DFT results

Calculations on the cobalt (0001)/1L-phosphorene contact with r2SCAN+rVV10 (remark: the sheet didn't stay whole) yield a unrelaxed work of separation of 3.44 J/m², a spacing of 1.82 Å, a work function of the contact of 5.06 eV and a change of vacuum level on adding the sheet of -0.464 eV. With r2SCAN+rVV10, we obtain for rhenium (10-10) (P6_3/mmc) on top of calcium tungstate (001) (I4_1/a) (remark: this method failed a lab check: work of separation) a work of separation of 1.22 J/m². With HSE06 + spin-orbit coupling, we obtain for a Ga0.8125Al0.1875N/Ga0.25Al0.75N heterostructure, coherently strained to (0001)-oriented Ga0.8125Al0.1875N (remark: this method failed a lab check: barrier for holes) a hole barrier from the first layer into the second of 0.339 eV. With r2SCAN+rVV10 with HSE06 band edges, we obtain for yttrium orthoaluminate (110) (Pnma) with a Mn3Ga (112) (I4/mmm) overlayer (remark: this method failed a lab check: a barrier's change between two metals on one substrate) an electron barrier of 2.68 eV and a hole barrier of 4.68 eV. With r2SCAN+rVV10, we obtain for bilayer PdTe (remark: this method failed a lab check: work of separation) a work of separation of 0.847 J/m². Calculations on titanium disilicide (111) (Fddd) on top of Ca4Bi2O (001) (I4/mmm) with r2SCAN+rVV10 yield a shortest distance across of 2.76 Å and an interface dipole of 1.01 eV. With r2SCAN+rVV10, we obtain for calcium metaantimonate (10-12) (P-31m) on top of silicon (100) (Fd-3m) a work of separation of 2.23 J/m², a shortest distance across of 1.60 Å and an interface dipole of -0.770 eV. With r2SCAN+rVV10 with HSE06 band edges, we obtain for Fm-3m Xe(111) on P63/m Si3N4(10-10) a valence offset (film less substrate) of -0.816 eV and a conduction offset (film less substrate) of 0.363 eV. Calculations on P-62m TaN(10-10) on I4/m Ba2CaWO6(101) with r2SCAN+rVV10 (remark: this method failed a lab check: work of separation) yield a work of separation of 2.85 J/m². With r2SCAN with HSE06 band edges, we obtain for VN on GaAs(001) (remark: this method failed a lab check: a barrier's change between two contacts on one III–V crystal; this method failed a lab check: a barrier's change between two nitrides or other such compounds on Si or Ge) an electron barrier of 0.845 eV and a hole barrier of 0.381 eV. With r2SCAN meta-GGA, we obtain for ScSe5 (#63) an energy of formation of -0.7 eV/atom. With r2SCAN+rVV10 with HSE06 band edges, we obtain for Fm-3m Au(111) on I41/a SrMoO4(112) (remark: this method failed a lab check: a barrier's change between two metals on one substrate) an electron barrier of 1.71 eV and a hole barrier of 3.47 eV.